Computed values

Calculations on the etch step (*Si)2(*SiCl)SiCl → the surface without it + SiCl2(g) (SiCl2 leaving, with its neighbour's Cl; biaxially strained by -2%) on chlorine-passivated Si(100)-2×1 surface with one chlorine atom on each dimer atom (1.14 nm² surface cell) with r²SCAN+rVV10 (remark: for the first to leave a perfect terrace) yield a zero-point correction to the reaction energy (to the separated products) of -0.13 eV. Calculations on the ligand transfer F* + Al(CH3)3 → CH3* + AlF(CH3)2, which hands CH3 to a top Ga atom (originally bonded to 3 F and 2 O) on surface-fluorinated β-Ga₂O₃(010), 11.6 F nm⁻² (1.37 nm² surface cell) with r²SCAN+rVV10 (remark: the surface is metastable, as it has a lower form) yield a zero-point correction to the reaction energy (from the separated reactants to the separated products) of 0.06 eV. Calculations on the etch step Cl2(g) → 2 Cl (each on 3 Ta) (Cl2 breaking its Cl-Cl bond) on bare θ-TaN(0001), ending in Ta (0.89 nm² surface cell) with r²SCAN+rVV10 (remark: its electronic state is in doubt; the surface is metastable, as it has a lower form) yield a zero-point correction to the reaction energy (from the separated reactants to the product) of 0.04 eV. With r²SCAN+rVV10, we obtain for the reaction O-H* + O-GaEt2* → (O)2GaEt* + C2H6 (later ligand exchange; following O-H* + GaEt3 → O-GaEt2* + C2H6; the grafted Ga is bonded to one O and one OH of the surface) on hydroxylated wurtzite ZnO(0001), with 5.6 bridging OH per nm² (1.08 nm² cell) (remark: may be largely strain; the polar slab has an unscreened field) a zero-point correction to the reaction energy (to the separated products) of -0.02 eV.